DFT results

O6 Sr2 Ti1 Zr1 (Amm2, orthorhombic) by hybrid DFT (HSE06) -> calculated smallest valence-to-conduction band gap at the same k-point 4.591 eV
HfGeO₄ (hafnium germanate) (P-42₁m, tetragonal) by r²SCANh -> calculated smallest valence-to-conduction band gap at the same k-point 4.156 eV